Simulation summary

formula, case, method, remark, result
bare Co(0001) surface, "surface Co atom (bonded to 9 Co, and to O of the adsorbate; 0.1 Å above the adsorbate-free surface's top heavy atom; one of 9 alike) beside reacted O3 (split into 3 × O (on Co)), coverage 1.19 per nm²", PBEsol ΔSCF on r2SCAN+rVV10 geometries, other products may be lower; about the mean of a spin-split line, XPS chemical shift of Co 2p3/2 from the substrate component 0.02 eV
"CoSi2(111) without adsorbates, its outer trilayer consisting of one Co plane between two Si planes", "surface Co atom (bonded to H and 7 Si; 0.5 Å below the adsorbate-free surface's top heavy atom) beside adsorbed atomic H, coverage 0.91 per nm²", r2SCAN ΔSCF on r2SCAN+rVV10 geometries, "its lab check passed, but had no case like this", XPS chemical shift of Co 2p3/2 from the substrate component -0.13 eV; ΔBE_initial(Co 2p3/2) vs. substrate peak 0.02 eV; relaxation contribution to the Co 2p3/2 chemical shift with respect to the substrate peak -0.15 eV